Task: estimate the MS1 result for CuS2Sc in P-421m, #113.
Answer: formation energy per atom -1.3 eV/atom

Q: What does GGA-PBEsol give for GaTi in Cmcm, #63?
A: The formation energy per atom is -0.5 eV/atom.

Task: estimate the optB88-vdW result for Cd3Hg2SeTe4 in R3m, #160 (remark: doubtful: it includes the strain energy of another functional's geometry).
Answer: formation energy per atom -0.3 eV/atom

Task: estimate the SOGGA result for LiPSr in R-3m, #166.
Answer: formation energy per atom -0.8 eV/atom

Q: What does MS0 give for Al3InTe4 in I-42m, #121?
A: The formation energy per atom is -0.1 eV/atom.

Q: What does BLYP give for BaLaNaS3 in Cmcm, #63 (remark: doubtful: it includes the strain energy of another functional's geometry)?
A: The formation energy per atom is -2.0 eV/atom.

Q: What does mBEEF give for Co3GePtSi3 in R3, #146 (remark: doubtful: it includes the strain energy of another functional's geometry)?
A: The formation energy per atom is -0.4 eV/atom.

Task: estimate the optB88-vdW result for Ge5Si in P21, #4 (remark: doubtful: it includes the strain energy of another functional's geometry).
Answer: formation energy per atom 0.2 eV/atom